MACE-MPA-0 (machine-learned potential) run on HfTiAu2 (P4mm) finished: minimum optical phonon frequency ω_min at the Γ point (imaginary modes negative) = 91.95 cm^-1
r2SCAN run on ordered InAs0.2Sb0.8 (R3m) finished: DOS within ~0.2 eV of EF = 0.035 states/eV per atom
PBEsol run on BaLaZn2Si2 (P-3m1) finished: formation enthalpy = -0.5 eV atom⁻¹
r2SCAN run on Zr2SnN (R3m) (remark: doubtful) finished: bulk resistivity × MFP, c direction = 33.18 10⁻¹⁶ Ω m²
r2SCAN run on AgTlGeCl6 (P312) finished: effective mass of electrons = 1.18 m0
PBEsol run on AgRhSe2 (R3m) finished: bulk modulus B = 93 GPa
MACE-MPA-0 (machine-learned potential) run on TiCu5 (F-43m) finished: cell volume per atom = 13 Å³/atom
r2SCAN run on ordered Mg0.5Zn0.5Hf0.5Ti0.5N2 (P2/m) (remark: without LO-TO splitting) finished: highest optical phonon frequency at Γ = 703 cm^-1
DD-RSH-CAM run on ordered In0.25Ga0.25Al0.5N (R-3m), P = 10 GPa finished: theoretical electronic band gap = 4.3 eV
DD-RSH-CAM run on ordered Sc0.5Al0.5N (R3m), under biaxial strain of +1% in the (0001) plane finished: theoretical direct band gap = 4.847 eV
r2SCAN run on La2C2P4ClF (Pm) (remark: doubtful: the gap is so narrow that the bands may be inverted) finished: directionally averaged hole effective mass (harmonic mean) = 0.299 m0
PBEsol run on TiAs2 (P6422) finished: theoretical electronic band gap = 0.0 eV
PBEsol run on VWMo2Si8 (P4/mmm) finished: C33 = 505.8 GPa, C44 = 209.0 GPa, νH = 0.171, aggregate compressional wave velocity VP = 8.125 km s⁻¹, transverse elastic wave velocity in the polycrystal = 5.120 km s⁻¹, elastic-constant Debye temperature TD = 711.5 K
MACE-MPA-0 (machine-learned potential) run on PdCuAl2 (P4/mmm) finished: bulk modulus B = 140 GPa
r2SCAN run on Y4MgAg (P4/mmm) finished: calculated density = 4.731 g/cc, average distance from each atom to its closest neighbor = 3.213 angstrom, lattice parameter a = 3.660 angstrom, c = 12.78 angstrom, average Y-site bond length (first coordination sphere) = 3.446 angstrom
r2SCAN run on Y2Ti3MnAl4C2 (Fmmm) (remark: not the ground state) finished: net magnetic moment μ = 0.2 Bohr magnetons per atom
PBEsol run on Ag2In2SeTe3 (C2) finished: formation enthalpy = -0.3 eV atom⁻¹
HSE06 run on ordered Mg0.5Hg0.5Si0.5Ge0.5P2 (I-4) finished: calculated density = 4.333 g/cc, average distance from each atom to its closest neighbor = 2.336 angstrom, lattice parameter a = 5.692 angstrom, c = 10.63 angstrom, average distance between Si and its 4 nearest neighbours = 2.254 angstrom, average distance between Ge and its 4 nearest neighbours = 2.333 angstrom
HISS run on ordered AuIn0.5Al0.5Se2 (I-4), in the unit cell of Ag2InAlSe4 finished: theoretical electronic band gap = 0.8 eV
rVV10 run on Eu4AgAs (Cmmm) finished: cell volume per atom = 31 Å³/atom
LDA run on Rb3TaSeTe3 (R3m) finished: cell volume per atom = 37 Å³/atom
PBEsol run on β-beryllium monoxide finished: bulk modulus B = 204 GPa [experimental value: BeO (P63mc): bulk modulus = 220.1 GPa (adiabatic)]
PET-MAD-S 1.6 (machine-learned potential) run on YScAs (P4/nmm) finished: C44 = 62.00 GPa, νH = 0.201, aggregate compressional wave velocity VP = 5.447 km s⁻¹, transverse elastic wave velocity in the polycrystal = 3.333 km s⁻¹, elastic-constant Debye temperature TD = 388.8 K
r²SCAN+D4 run on rhombohedral zinc thioindate finished: formation enthalpy = -0.8 eV atom⁻¹
rVV10 run on Ti2Sn3S4Se6 (P3m1) finished: formation enthalpy = -0.7 eV atom⁻¹
PBEsol run on Mg3RhGa2 (Immm), -1% strain applied along the [100] axis (remark: without LO-TO splitting) finished: highest optical phonon frequency at Γ = 301 cm^-1
PBEsol run on RbFeF6 (R-3m) (remark: doubtful) finished: effective mass of electrons = 5.70 m0
r2SCAN run on Sr2ScAlO6 (Fm-3m) (remark: without LO-TO splitting) finished: highest optical phonon frequency at Γ = 734 cm^-1
PBEsol run on MoRh2 (P63/mmc) finished: minimum optical phonon frequency ω_min at the Γ point (imaginary modes negative) = 97.76 cm^-1
PBEsol run on Pb6S2Se3Te (C2/m) finished: bulk modulus B = 53 GPa
PBEsol run on Cu2CdSiSe4 (Pmn21), +1% uniaxial strain along [010] finished: cell volume per atom = 22 Å³/atom
HSE06 run on Zr4Cd (I4/mmm) finished: theoretical electronic band gap = 0.0 eV